{"formula": "HfTe2S6", "sg": "C2/m", "xc": "r²SCAN+rVV10", "Bader volume averaged over Hf sites [Å³]": 12.4, "Bader volume averaged over Te sites [Å³]": 19.1, "Bader volume averaged over S sites [Å³]": 28.1}
{"formula": "Ti5Rh3", "sg": "Im-3m", "xc": "r²SCAN", "Bader volume averaged over Ti sites [Å³]": 10.9, "Bader volume averaged over Rh sites [Å³]": 21.7}
{"formula": "HfIrZnAl", "sg": "F-43m, cubic", "xc": "r²SCAN", "Bader volume averaged over Hf sites [Å³]": 12.8, "Bader volume averaged over Ir sites [Å³]": 27.9, "Bader volume averaged over Zn sites [Å³]": 14.4, "Bader volume averaged over Al sites [Å³]": 7.6}
{"formula": "Ca2Ag3ZnSn4", "sg": "P-4m2, tetragonal", "xc": "r²SCAN", "Bader volume averaged over Ca sites [Å³]": 15.9, "Bader volume averaged over Ag sites [Å³]": 25.1, "Bader volume averaged over Zn sites [Å³]": 18.3, "Bader volume averaged over Sn sites [Å³]": 28.5}
{"formula": "Ta2NbSe4", "sg": "C2/m", "xc": "r²SCAN", "Bader volume averaged over Ta sites [Å³]": 14.6, "Bader volume averaged over Nb sites [Å³]": 15.6, "Bader volume averaged over Se sites [Å³]": 24.2}
{"formula": "Pd3Au2Al2", "sg": "C2/m, monoclinic", "xc": "r²SCAN", "Bader volume averaged over Pd sites [Å³]": 17.5, "Bader volume averaged over Au sites [Å³]": 22.0, "Bader volume averaged over Al sites [Å³]": 6.1}
{"formula": "Ag3MnCr2Se6", "sg": "C2/m, monoclinic", "xc": "r²SCAN", "Bader volume averaged over Ag sites [Å³]": 19.1, "Bader volume averaged over Mn sites [Å³]": 11.6, "Bader volume averaged over Cr sites [Å³]": 10.9, "Bader volume averaged over Se sites [Å³]": 24.8}
{"formula": "Cs3Rb2InI6", "sg": "C2/m, monoclinic", "xc": "r²SCAN+rVV10", "Bader volume averaged over Cs sites [Å³]": 42.0, "Bader volume averaged over Rb sites [Å³]": 30.8, "Bader volume averaged over In sites [Å³]": 35.0, "Bader volume averaged over I sites [Å³]": 61.9}
{"formula": "GdYRh2Ga", "sg": "Imm2", "xc": "r²SCAN", "Bader volume averaged over Gd sites [Å³]": 18.0, "Bader volume averaged over Y sites [Å³]": 15.7, "Bader volume averaged over Rh sites [Å³]": 24.2, "Bader volume averaged over Ga sites [Å³]": 18.5}
{"formula": "Sr2PtCu2", "sg": "Immm, orthorhombic", "xc": "r²SCAN", "Bader volume averaged over Sr sites [Å³]": 19.8, "Bader volume averaged over Pt sites [Å³]": 31.6, "Bader volume averaged over Cu sites [Å³]": 20.4}
{"formula": "Cs2AgFeCl6", "sg": "Fm-3m", "xc": "r²SCAN+U+rVV10", "Bader volume averaged over Cs sites [Å³]": 34.7, "Bader volume averaged over Ag sites [Å³]": 18.1, "Bader volume averaged over Fe sites [Å³]": 9.4, "Bader volume averaged over Cl sites [Å³]": 27.9}
{"formula": "TiPt5Zn2", "sg": "I4/mmm", "xc": "r²SCAN", "Bader volume averaged over Ti sites [Å³]": 8.9, "Bader volume averaged over Pt sites [Å³]": 17.6, "Bader volume averaged over Zn sites [Å³]": 10.2}
{"formula": "ScMgRhAu", "sg": "F-43m, cubic", "xc": "r²SCAN", "Bader volume averaged over Sc sites [Å³]": 10.2, "Bader volume averaged over Mg sites [Å³]": 5.5, "Bader volume averaged over Rh sites [Å³]": 24.9, "Bader volume averaged over Au sites [Å³]": 27.2}
{"formula": "Li5Sn2", "sg": "R-3m, rhombohedral", "xc": "r²SCAN", "Bader volume averaged over Li sites [Å³]": 4.0, "Bader volume averaged over Sn sites [Å³]": 53.1}
{"formula": "ZnNi9O10", "sg": "P-1, triclinic", "xc": "r²SCAN+U", "Bader volume averaged over Zn sites [Å³]": 8.1, "Bader volume averaged over Ni sites [Å³]": 8.4, "Bader volume averaged over O sites [Å³]": 10.1}
{"formula": "Rb6CdBr8", "sg": "Fm-3m, cubic", "xc": "r²SCAN+rVV10", "Bader volume averaged over Rb sites [Å³]": 29.0, "Bader volume averaged over Cd sites [Å³]": 17.6, "Bader volume averaged over Br sites [Å³]": 44.0}
{"formula": "Ta5Rh4Ir", "sg": "P4/mmm, tetragonal", "xc": "r²SCAN", "Bader volume averaged over Ta sites [Å³]": 13.6, "Bader volume averaged over Rh sites [Å³]": 17.5, "Bader volume averaged over Ir sites [Å³]": 18.8}
{"formula": "NaSrFeH6", "sg": "F-43m, cubic", "xc": "r²SCAN", "Bader volume averaged over Na sites [Å³]": 9.3, "Bader volume averaged over Sr sites [Å³]": 18.1, "Bader volume averaged over Fe sites [Å³]": 11.2, "Bader volume averaged over H sites [Å³]": 9.8}
{"formula": "Nb4InC2Se", "sg": "P-6m2, hexagonal", "xc": "r²SCAN", "Bader volume averaged over Nb sites [Å³]": 13.5, "Bader volume averaged over In sites [Å³]": 24.1, "Bader volume averaged over C sites [Å³]": 11.7, "Bader volume averaged over Se sites [Å³]": 20.5}
{"formula": "CaMgIn3", "sg": "I-4m2, tetragonal", "xc": "r²SCAN", "Bader volume averaged over Ca sites [Å³]": 17.2, "Bader volume averaged over Mg sites [Å³]": 8.3, "Bader volume averaged over In sites [Å³]": 36.0}
{"formula": "HfTeO5", "sg": "C2/c", "xc": "r²SCAN", "Bader volume averaged over Hf sites [Å³]": 10.0, "Bader volume averaged over Te sites [Å³]": 8.3, "Bader volume averaged over O sites [Å³]": 13.8}
{"formula": "Ti6TaIn", "sg": "R-3m, rhombohedral", "xc": "r²SCAN", "Bader volume averaged over Ti sites [Å³]": 14.5, "Bader volume averaged over Ta sites [Å³]": 29.4, "Bader volume averaged over In sites [Å³]": 28.8}
{"formula": "Na4Pu3HfS8", "sg": "R-3m, rhombohedral", "xc": "r²SCAN", "Bader volume averaged over Na sites [Å³]": 9.5, "Bader volume averaged over Pu sites [Å³]": 20.8, "Bader volume averaged over Hf sites [Å³]": 12.9, "Bader volume averaged over S sites [Å³]": 31.7}
{"formula": "Sr3GaAlSn2", "sg": "Imm2", "xc": "r²SCAN", "Bader volume averaged over Sr sites [Å³]": 22.4, "Bader volume averaged over Ga sites [Å³]": 32.5, "Bader volume averaged over Al sites [Å³]": 21.0, "Bader volume averaged over Sn sites [Å³]": 49.6}
{"formula": "C4H6FN3Zn", "sg": "I-42d, tetragonal", "xc": "r²SCAN+rVV10", "Bader volume averaged over Zn sites [Å³]": 10.2, "Bader volume averaged over C sites [Å³]": 8.5, "Bader volume averaged over N sites [Å³]": 12.6, "Bader volume averaged over H sites [Å³]": 6.3, "Bader volume averaged over F sites [Å³]": 15.2}
{"formula": "YB2C", "sg": "Pbam, orthorhombic", "xc": "r²SCAN", "Bader volume averaged over Y sites [Å³]": 13.4, "Bader volume averaged over B sites [Å³]": 7.7, "Bader volume averaged over C sites [Å³]": 14.2}
{"formula": "Sr2Ni3PtSb4", "sg": "P-4m2", "xc": "r²SCAN", "Bader volume averaged over Sr sites [Å³]": 18.4, "Bader volume averaged over Ni sites [Å³]": 16.3, "Bader volume averaged over Pt sites [Å³]": 24.5, "Bader volume averaged over Sb sites [Å³]": 25.6}
{"formula": "ZrRh2Pt8", "sg": "C2/m, monoclinic", "xc": "r²SCAN", "Bader volume averaged over Zr sites [Å³]": 11.0, "Bader volume averaged over Rh sites [Å³]": 13.9, "Bader volume averaged over Pt sites [Å³]": 16.4}
{"formula": "Ta8Pt", "sg": "Fmmm, orthorhombic", "xc": "r²SCAN", "Bader volume averaged over Ta sites [Å³]": 17.0, "Bader volume averaged over Pt sites [Å³]": 22.3}
{"formula": "Pu2Rh3Al", "sg": "R-3m, rhombohedral", "xc": "r²SCAN", "Bader volume averaged over Pu sites [Å³]": 19.2, "Bader volume averaged over Rh sites [Å³]": 20.4, "Bader volume averaged over Al sites [Å³]": 6.8}
{"formula": "Rb4CdF6", "sg": "R-3c, rhombohedral", "xc": "r²SCAN", "Bader volume averaged over Rb sites [Å³]": 25.7, "Bader volume averaged over Cd sites [Å³]": 13.7, "Bader volume averaged over F sites [Å³]": 16.7}
{"formula": "Ti6MnAl2", "sg": "P-62m, hexagonal", "xc": "r²SCAN", "Bader volume averaged over Ti sites [Å³]": 13.3, "Bader volume averaged over Mn sites [Å³]": 21.6, "Bader volume averaged over Al sites [Å³]": 23.5}